compound  space group  case  functional  remark  result
amorphous In-Ga-Zn oxide (In:Ga:Zn = 3:1:1)  -  Zn atom (neighbours O at 1.89, 1.95 and 1.99 Å; H at 1.76 Å; nearest metal Zn at 2.77 Å; 1.76 Å from the defect) at an O vacancy with one H 3.6 Å away (charge -1; as H on metal; the missing O was bonded to 2 In and 1 Zn; the metals nearest to the vacant site are In at 1.6 Å, In at 2.1 Å, In at 2.2 Å, Zn at 2.6 Å and Zn at 3.1 Å)  r2SCAN  such values missed their lab check; a learned potential made the glass; it may ionize in a larger cell; metals trap two of the electrons, and in HSE06 such forms are almost never as stable as charge +1  C_Q (e²qQ/h) of ⁶⁷Zn -24.2 MHz; quadrupolar asymmetry parameter ηQ 0.85
bixbyite-structure In2O3(111) fluorinated to 3.4 F per nm²  -  ligand transfer F* + Ga(NMe2)3 → NMe2* + GaF(NMe2)2, which hands NMe2 to a top In atom (originally bonded to 3 O and 3 F), simulation cell with a 1.78 nm² cross-section parallel to the surface  HSE06-D3(BJ)//r2SCAN+rVV10  not checked against measurements; its electronic state is in doubt; the product has a lower form  energy change of reaction, separated reactants to products after desorption 1.41 eV; ΔE_des of the gaseous product 2.74 eV
amorphous In-Zn oxide (In:Zn = 1:5)  -  O atom (bonded to 1 In and 2 Zn; 2.76 Å from the defect) at interstitial H (charge +1; as a hydroxyl; nearest metals Zn at 2.4 Å, Zn at 2.4 Å, Zn at 2.6 Å, Zn at 2.6 Å and In at 2.7 Å)  r2SCAN  not checked against measurements; a learned potential made the glass; without the cell's charged background, about 0.2 eV higher per unit of positive charge; with the core hole its sign may differ  initial-state O 1s core-level binding energy shift relative to the O average in the defect-free film -0.36 eV; initial-state contribution to the O 1s binding energy shift, referenced to the same atom with no defect present 0.06 eV
atomic H on H-precovered (6.6 nm⁻²) Al/Co-terminated CoAl(110)  -  0.91 nm² of surface per periodic cell  rev-vdW-DF2  this method missed its lab check on clean surfaces  formation energy referenced to gas-phase H2 -0.60 eV; adsorption energy difference from the bare surface (positive if weaker) 0.14 eV
hafnon (hafnium orthosilicate)  -  Y_{Hf}-Y_{Hf}, q = 0, S = 1, near-C2h point group  DD-PBE0 on HSE06 geometries  -  summed spin population Σρ(Hf) -0.01 electrons; summed spin population Σρ(O) 2.05 electrons; summed spin population Σρ(Si) -0.03 electrons; summed spin population Σρ(Y) -0.02 electrons
hcp Ru (11-21)[1-100] symmetric tilt grain boundary containing Re  -  solute swapped for a Ru atom 0.7 Å from the plane of the boundary, one per 0.84 nm² of boundary area  r2SCAN  this method missed its lab check  solute segregation energy, referenced to a substitutional site in bulk Ru (negative values favour segregation) -0.01 eV
Ir adatom on Re(0001)  -  -  PBEsol  the same calculation in r2SCAN+rVV10 missed its lab check on metal adatoms  adatom adsorption energy, E_ads = E(slab+atom) − E(slab) − E(atom) -7.496 eV
short-circuited TaC(111)/HfO2(001)/TaC(111) capacitor with a polar Pca2_1 film and C-terminated electrodes  -  8 cation planes thick, rock-salt TaC strained to fit the film, single domain, polarization counted from cubic fluorite  RPBE on r2SCAN+rVV10 geometries  not checked against measurements; an electrode reconstructed; an interface reacted  Ez in the film (+z along the out-of-plane polarization) 5.0 MV/cm
a free-standing (111) film of 6 cation layers cut from polar orthorhombic (Pca21) ZrO2  -  polar axis c, with 1 × (OH⁻ added on the positive face and H⁺ added on the negative face), doped with 2 N for O and 1 O vacancy per 46 Å² cell, dopants in the outermost cation layer at the polarization's positive face  LDA on r2SCAN+rVV10 geometries  not checked against measurements; includes a lasting rearrangement of the host; sensitive to the arrangement of H  change in the vacuum level difference across the slab relative to the undoped slab (positively polarised face minus negatively polarised face) -0.25 eV
wurtzite aluminum nitride  P63mc, No. 186  B_{Al}-Vac_{N}, charge 0, spin 1/2, about Cs symmetry, nucleus: Al with 4 N at 1.88 to 1.91 Å, 2.87 Å from the atom with the most spin, mean of 2 alike, the higher in isotropic coupling's size of 2 such  r2SCAN on HSE06 geometries  -  ²⁷Al nuclear quadrupole coupling constant (NQCC) 1.70 MHz; net unpaired spin inside the atomic Voronoi polyhedron 0.017 electrons
β-ZrF4(100) with one additional formula unit of ZrF4  -  ligand transfer F* + AlCl(CH3)2 → CH3* + AlFCl(CH3), which hands CH3 to the added Zr atom (originally bonded to 6 F), simulation cell with a 1.54 nm² cross-section parallel to the surface  r2SCAN+rVV10  this method missed its lab check on barriers; a higher saddle may lie on the way; a lower path may exist; a surface atom is also pulled from its site  intrinsic activation energy (relative to the adsorbed reactant) 1.04 eV; ETS − E_separated reactants -0.61 eV; Ea,rev (from the adsorbed products) 0.86 eV
fluorinated m-ZrO2(-111) with 18.0 F/nm²  -  reaction Zr* + 4 F* + 2 CF3COOH(g) → Zr vacancy + ZrF2(CF3COO)2(g) + 2 HF(g) at a top Zr atom (originally bonded to 6 F; already out on the surface, 6.4 Å from its lattice site), after surface restructuring, in a cell of 1.33 nm²  RPBE//r2SCAN+rVV10  r2SCAN+rVV10 missed its lab check on which materials etch; the surface has many rebuilt forms, and lower ones may exist; the surface is metastable, as it has a lower form  overall ΔE per removed atom 1.81 eV
O diffusion along the Σ9 (114)[1-10] symmetric tilt grain boundary in fcc Au  -  -  r2SCAN  this method missed its lab check  diffusion barrier of interstitial O along [1-10] 0.26 eV; diffusion barrier of interstitial O along [22-1] 0.74 eV
freestanding Hf0.5Zr0.5O2 membrane with (001) faces and 6 cation layers, derived from the polar oIII polymorph (Pca2_1)  -  polar c axis, alternate Hf and Zr layers, 1 × 2 in-plane cell, OH⁻/H⁺ passivation (2 of each, OH⁻ on the positive face, H⁺ on the negative face), 1 Ca-for-Hf substitution and 1 O vacancy per 53 Å² cell, dopants in the outermost cation plane at the negative face  PBEsol on r2SCAN+rVV10 geometries  not checked against measurements  ΔE_sol per Ca, B1 CaO → m-HfO2 -1.020 eV per Ca
4H-SiC  P63mc  Si on C's site next to a vacancy of C, on the quasi-cubic site of C and the quasi-cubic site of C, net spin 0 μB at charge +2 and 1 μB at charge +1  HSE06 + one-dimensional multiphonon theory  such values missed their lab check badly, and real capture can be far faster  direct nonradiative multiphonon hole capture cross section at T = 300 K, initial charge state +1 4e-19 cm²; direct nonradiative multiphonon hole capture cross section at T = 150 K, initial charge state +1 3.2e-20 cm²; direct nonradiative multiphonon hole capture cross section at T = 450 K, initial charge state +1 1.8e-18 cm²; direct multiphonon rate coefficient for hole capture at T = 300 K into the defect with initial charge q = +1 3.6e-12 cm³/s; Ea(σp) near 300 K, q = +1 before capture 0.10 eV
hexagonal boron nitride  -  C_{N}-Mg_{B}, at the measured lattice, charge +1, spin 1/2, about Cs symmetry, nucleus: B with 3 N at 1.44 to 1.45 Å, 1.44 Å from the atom with the most spin, mean of 2 alike  PBEsol on HSE06 geometries  -  isotropic ¹¹B hyperfine coupling constant -6.81 MHz; ¹¹B anisotropic hyperfine constant b (A∥ = a + 2b) 2.61 MHz; nuclear quadrupole coupling constant of ¹¹B 3.39 MHz; net unpaired spin inside the atomic Voronoi polyhedron 0.006 electrons
Mo at the Σ9 (114)[1-10] symmetric tilt grain boundary in fcc Ir  -  substituting for Ir 3.1 Å from the boundary plane, one solute atom per 1.25 nm²  r2SCAN  this method missed its lab check  solute segregation energy, referenced to a substitutional site in bulk Ir (negative values favour segregation) -0.06 eV
H_i in a-In-Hf-Zn-O (In:Hf:Zn = 3:1:2)  -  H in a hydroxyl, charge state q = +1, hydroxyl O attached to Zn at 2.04 Å and to Hf at 2.08 Å, next O 1.62 Å from this H  r2SCAN  a learned potential made the glass; this method's wavenumbers just missed their lab check  O-H stretching mode frequency (harmonic) 2875 cm^-1; R_O-H 1.007 Å; q_Bader(H) 0.62 e
Ti2AlC  P63/mmc, No. 194  He bound to the C vacancy, helium with 3 Ti in its first coordination shell  r2SCAN  not checked against measurements  vacancy trapping energy of interstitial helium neglecting zero-point energy (positive when trapping is favorable) 0.17 eV; interstitial He–vacancy binding energy including zero-point energy (positive = attractive) 0.15 eV
gaseous TeCl(NiPr2)  -  name: chloro(diisopropylamido)tellurium  r2SCAN-D4//ωB97X-D3(BJ)  not checked against measurements  VIE 7.77 eV; vertical electron affinity (VEA) 0.25 eV; adiabatic EA 1.61 eV; negative-ion vertical detachment energy 2.77 eV
ZB gallium(III) arsenide  -  Be_{Ga}-Si_{Ga}, charge 0, atom: Si with 4 As at 2.39 to 2.41 Å, part of the defect  r2SCAN ΔSCF  such values missed their lab check; one k-point can split like atoms by about 0.3 eV; the frozen core may make Si's shifts 10 to 20% too large  Si 2p BE shift referenced to the silicon-on-gallium defect with charge +1 -0.27 eV; initial-state term of ΔEB(Si 2p) (reference: Si on the Ga site, defect charge +1) -0.27 eV; final-state contribution to the Si 2p core-level shift relative to Si on the Ga site in charge state +1 0.00 eV
single Al atom adsorbed on the S side of free-standing 2H Janus WSSe monolayer  -  -  HSE06  -  favored charge state with the Fermi energy at the gap centre 1 e; highest stable charge state 1 e; stable charge state, min. 0.00 e
interfacial In dangling bond backed by two P and one O, with F added, in Al2O3 on In-terminated InP(001)  -  0.4 Å into the InP from interface 1, its upper cation-terminated (001) face against Al2O3  r2SCAN  one site in one model; the site was built around H, so may be tight; a lower structure may be missing; the passivant also bonds to other atoms; not checked against measurements  energy to release F into an interstitial site 9.1 Å into InP, Fermi level at the InP conduction-band minimum 1.35 eV
Au_i in amorphous HfSiO4  -  charge state +1, ground-state site in each structural model, averaged over models  r2SCAN  this method missed its lab check; a learned potential made the glass  NN distance around Au 2.01 Å
α-cristobalite SiO2(101) with 4.9 single silanols per nm²  -  band of the O-H stretch of hydrogen-bonded OH bonded to Si (one mode per cell) at the reacting site after the step O-SiMe3* + MgCp2 → O-Mg(C5H5)* + Si(C5H5)Me3 (earlier: SiMe3(NMe2) binds at O-H and loses NMe2 as HNMe2), 1.6 nm² cell  PBEsol  not checked against measurements; the product may have lower forms  infrared band strength per cell for out-of-plane polarisation 4.2 km/mol
H/Ge(110) at a coverage of one H on every top-layer Ge atom  -  etch step (*Ge)(*GeH)2Ge(NH2) + HCl(g) → (*Ge)(*GeH)GeCl(NH2) + *GeH2 (HCl breaking the Ge-Ge chain bond), computational cell spanning 1.36 nm² in the surface plane  HSE06-D3(BJ)//r2SCAN+rVV10 with a ωB97M-V cluster correction  not checked against measurements  reaction energy from separated reactants to product 0.75 eV
polar orthorhombic (Pca21) Hf0.5Zr0.5O2  -  (101) film at +3% biaxial strain, one quasi-random Hf16Zr16O64 cell, lowest unconstrained path found for polarization reversal in 32 formula units  HSE06 on r2SCAN+rVV10 geometries  -  calculated Eg (at the transition state) 5.58 eV
wurtzite gallium(III) nitride  -  As_{N}-B_{Ga}, charge +2, C1 symmetry, local vibrational mode: the 2nd highest of 8  r2SCAN  -  ¹¹B→¹⁰B isotope shift of the harmonic frequency for the defect's B atom 30.1 cm^-1; isotopic shift in harmonic frequency on replacing ¹⁴N with ¹⁵N at a site 1.55 Å from the defect's B -4.2 cm^-1
otherwise clean (110)-oriented InAs surface  -  reaction CH3* + H* → CH4(g) (recombinative desorption) at two bonded surface atoms (In-CH3 and As-H), cell cross-section 1.57 nm² parallel to the surface  rev-vdW-DF2//r2SCAN+rVV10  r2SCAN+rVV10 missed its lab check on barriers  activation energy barrier (Ea) 1.42 eV; activation energy of the reverse reaction starting from the adsorbed products 2.11 eV
gaseous Hf(CF3)(NMe2)3  -  name: tris(dimethylamido)(trifluoromethyl)hafnium  PBE0-D3(BJ)//ωB97X-D3(BJ)  not checked against measurements  VIE 7.91 eV; IE_ad (rearranged cation structure) 5.92 eV
Al-vacancy defect near the interface of pseudomorphically strained Al0.5Ga0.5N on GaN(0001)  -  d = 4.1 Å from interface 1 into Al0.5Ga0.5N, the Ga face (0001) of GaN against Al0.5Ga0.5N, 4-fold N coordination  HSE06  one site in one model; shallow levels aren't counted; the defect moves or rebonds away from this site  thermodynamically stable charge state for EF at the GaN valence band maximum 4 e; thermodynamically stable charge state at EF = E_CBM in GaN -3 e
amorphous form of InGaZnO4  -  O atom (neighbours Zn at 1.98 Å (which has 5 O), Zn at 1.99 Å (5 O), In at 2.09 Å (6 O), In at 2.40 Å (5 O); 2.6 Å from the defect) at an O vacancy holding one H (charge -1; as H on metal; the missing O was bonded to 1 In and 2 Ga; nearest metals Ga at 1.7 Å, Ga at 1.8 Å, In at 2.4 Å, Zn at 2.8 Å and Zn at 3.2 Å)  LAK on r2SCAN geometries  such values missed their lab check; a learned potential made the glass; metals trap two of the electrons, and in HSE06 such forms are almost never as stable as charge +1  electric quadrupole coupling constant C_Q of the O-17 nucleus 2.19 MHz; quadrupolar asymmetry parameter ηQ 0.76